First-principles data

With r²SCAN, we obtain for CrTeS (F-43m) (300 K) a 50% quantile of the κ_L-weighted phonon frequency distribution for a 100 nm grain size of 32 cm-1 and a 90% quantile of the κ_L-weighted phonon frequency distribution for a 100 nm grain size of 85 cm-1.
Calculations on La2CuN2F2 (I4/mmm) (at 300 K) with r²SCAN yield a 50% quantile of the κ_L-weighted phonon frequency distribution for a 100 nm grain size of 95 cm-1 and a 90% quantile of the κ_L-weighted phonon frequency distribution for a 100 nm grain size of 257 cm-1.
Calculations on DySBr (Pmmn) (at 600 K) with r²SCAN+rVV10 yield a 50% quantile of the κ_L-weighted phonon frequency distribution for a 100 nm grain size of 57 cm-1 and a 90% quantile of the κ_L-weighted phonon frequency distribution for a 100 nm grain size of 230 cm-1.
With r²SCAN+rVV10, we obtain for LiZnPSe4 (I-4) (600 K) a 50% quantile of the κ_L-weighted phonon frequency distribution for a 100 nm grain size of 36 cm-1 and a 90% quantile of the κ_L-weighted phonon frequency distribution for a 100 nm grain size of 89 cm-1.
Calculations on MgZnSeS (P3m1) (at 300 K) with r²SCAN yield a 50% quantile of the κ_L-weighted phonon frequency distribution for a 100 nm grain size of 77 cm-1 and a 90% quantile of the κ_L-weighted phonon frequency distribution for a 100 nm grain size of 162 cm-1.
With r²SCAN+rVV10, we obtain for α-Hg2MoO4 (C2/c) (300 K) a 50% quantile of the κ_L-weighted phonon frequency distribution for a 100 nm grain size of 39 cm-1 and a 90% quantile of the κ_L-weighted phonon frequency distribution for a 100 nm grain size of 284 cm-1.
Calculations on K2NaInAs2 (Ibam) (300 K) with r²SCAN+rVV10 yield a 50% quantile of the κ_L-weighted phonon frequency distribution for a 100 nm grain size of 45 cm-1 and a 90% quantile of the κ_L-weighted phonon frequency distribution for a 100 nm grain size of 123 cm-1.
Calculations on PbPa2O6 (P-3m1) (300 K) with r²SCAN yield a 50% quantile of the κ_L-weighted phonon frequency distribution for a 100 nm grain size of 94 cm-1 and a 90% quantile of the κ_L-weighted phonon frequency distribution for a 100 nm grain size of 417 cm-1.